Simulation summary

Task: estimate the HSE result for CoB (Cmcm) (+1.12% shear strain between [010] and [100]) (remark: without LO-TO splitting).
Answer: ω$_{max}$(Γ) 727 cm^-1

Q: What does r²SCAN give for Pb$_4$GeSn$_3$ (P$\bar{4}$3m)?
A: The a-axis lattice constant is 6.662 Å, the crystallographic density D$_x$ is 7.064 g/cm^3 and the avg. NN distance r$_{NN}$ is 2.838 Å.

Q: What does GGA-PBEsol give for Cu3AlNi2 (P3m1)?
A: The isotropic aggregate V$_S$ is 2.837 km/s and the Debye characteristic temperature from elastic data is 419.8 K.

Task: estimate the r2SCAN0 result for Mg$_4$SiGe (R$\bar{3}$m).
Answer: computed energy gap 1.26 eV

Q: What does HSE give for Zn$_5$TiSb (P4/mmm)?
A: The formation energy per atom is -0.04 eV atom⁻¹.

Task: estimate the AM05 result for Mn$_3$HfP$_2$ (I4mm).
Answer: total magnetic moment per atom 1.02 Bohr magnetons per atom

Q: What does Stillinger-Weber (force field) give for zinc-blende CdS (F$\bar{4}$3m) (+1% axial strain in the [110] direction)?
A: The strain energy is 0.800 meV per atom and the uniaxial stress σ (positive in tension) is 1.028 GPa.

Q: What does PBEsol+SOC give for MnO (Cmc2$_1$) (under biaxial strain of -3% in the (001) plane)?
A: The total magnetic moment per atom is 0.00 Bohr magnetons per atom.

Task: estimate the HISS result for Au$_2$Ti (I4/mmm).
Answer: computed energy gap 0.00 eV

Task: estimate the mBEEF result for infinite-layer CuSrO$_2$ (+2.25% axial strain in the [100] direction).
Answer: density of states within about 0.2 eV of the Fermi energy 0.182 states/eV per atom, average Fermi velocity 6.702 10⁵ m/s, strain energy 3.410 meV per atom and uniaxial stress σ (positive in tension) 4.181 GPa

Q: What does GGA-PBEsol give for Pb$_6$S$_3$SeTe$_2$ (C2/m) (+3.6% shear, axes [010] and [100])?
A: The strain energy is 6.262 meV per atom and the τ is 1.952 GPa.

Q: What does GGA-PBEsol give for Ag$_4$LiF$_5$ (I4/m)?
A: The lowest q = 0 optical phonon frequency ν$_{opt}$ (minus sign if imaginary) is -98.35 cm^-1.